Compound & Space group & Method & Magnetic moment [Bohr magnetons per atom] \\
\hline
LiAgO2 & Pmmm & r²SCAN & 0.0 \\
SiF3 & P21/c & r²SCAN+rVV10 & 0.0 \\
tetragonal TiNi$_2$B$_2$C & I4/mmm, tetragonal & r²SCAN & 0.1 \\
orthorhombic Li$_2$MnS$_2$ (lithium manganese sulfide) & Ibam, orthorhombic & PBE & 0.0 \\
orthorhombic CsReON$_2$ & Pbcm, orthorhombic & r²SCAN & 0.0 \\
cubic Nb$_3$Sb$_2$Te$_5$ & I-43m, cubic & r²SCAN & 0.0 \\
monoclinic C$_4$O$_2$S$_4$ & P2$_1$/c, monoclinic & HSE06+D3 & 0.0 \\
ScMoB3 & I41/amd & r²SCAN & 0.0 \\